Simulation summary

Within DD-PBE0 on HSE06 geometries, substitutional Li on the Ga site next to substitutional Ca on the Ga site (Li_Ga–Ca_Ga) in wurtzite gallium mononitride (charge -2, spin 1/2, about Cs symmetry, nucleus: N with 4 Ga at 1.93 to 1.97 Å, 2.91 Å from the atom with the most spin, mean of 2 alike) is found to have an a_iso(¹⁴N) of 3.11 MHz, an axial part b of the ¹⁴N hyperfine interaction (A∥ = a_iso + 2b) of 1.88 MHz, a ¹⁴N NQCC of 0.25 MHz and a Voronoi atomic spin population ρ of 0.032 electrons.

Within r2SCAN on HSE06 geometries, Cl on C's site next to N on C's site in 4H-SiC (P63mc) (4H polytype, charge +1, spin 1/2, on the hexagonal site of C and the hexagonal site of C, about C1 symmetry, nucleus: Si with 3 C at 1.83 Å, 1 Cl at 2.43 Å and 2 Si at 2.64 Å, with the most spin) is found to have a Voronoi atomic spin population ρ of 0.308 electrons.

Within HSE06, substitutional B on the Mg site next to substitutional Al on the Mg site (B_Mg–Al_Mg) in B1 magnesium monoxide (charge +1, spin 1/2, about Cs symmetry, nucleus: Al with 6 O at 1.91 to 2.07 Å, part of the defect, 3.5 Å from the atom with the most spin) (remark: the isotropic part lacks core polarization) is found to have an isotropic ²⁷Al HFCC of -1.02 MHz and a ²⁷Al anisotropic hyperfine constant b (A∥ = a + 2b) of 0.52 MHz.

Within harmonic transition-state theory on rev-vdW-DF2, the reaction HCOOH* → COOH* + H* on Rh(211) precovered with 9.4 CO per nm² (1.07 nm² cell) (remark: this method missed its lab check on clean surfaces' barriers; the layer rearranges into a higher form than its reference, and a lower one may exist; the barrier may be too high, as the path starts above the reactants' lowest state) is found to have a log10 of the reverse rate coefficient in s⁻¹ per surface site at 300 °C, for unit coverages of the reacting species of 6.1.

An O atom (bonded to 2 H, and to Zn of the surface; donating 2 H bonds to O) of intact adsorbed H2O on ZnO(0001) (wurtzite, hydroxylated, 5.6 bridging OH/nm²) (adsorbed at an areal density of 0.92/nm²) was studied in r2SCAN ΔSCF on r2SCAN+rVV10 geometries (remark: the slab has an unscreened polarization field; a bond of the surface opens), where its screening component of the substrate-referenced oxygen 1s binding-energy shift equals 1.68 eV.

the Pd_5 cluster on a 1T-PtSe2 monolayer (no chemical reaction with the support) was studied in rev-vdW-DF2 (remark: the same calculation in r2SCAN+rVV10 missed its lab check; rests on an intact structure that is metastable against reacting with the surface), where its E(heaped or upright) − E(flat-lying) equals 0.07 eV.

Within r2SCAN on HSE06 geometries, Zr on La's site next to a vacancy of O in hexagonal La2O3 (P-3m1) (charge 0, spin 1/2, on the O site with 4 La at a mean 2.39 Å, about Cs symmetry, nucleus: O with 1 Zr at 2.06 Å and 3 La at 2.37 to 2.46 Å, 2.06 Å from the atom with the most spin, mean of 2 alike) (remark: this charge is never the stable one; in a test radical the isotropic part was over 25% off the all-electron value) is found to have an isotropic ¹⁷O hyperfine constant A_iso of -3.65 MHz and an anisotropic ¹⁷O hyperfine coupling constant b (A∥ = a + 2b) of -3.99 MHz.

Within rev-vdW-DF2, bilayer WSi2N4 in the parallel AbBcBbA BcCaCcB configuration (at 8 GPa vertical pressure, sites listed from the bottom up, capitals for anions) (remark: not checked against measurements) is found to have a valence band edge Ev relative to the vacuum above the top surface of -4.775 eV and a conduction-band minimum (CBM) measured from the upper-surface vacuum level of -3.207 eV.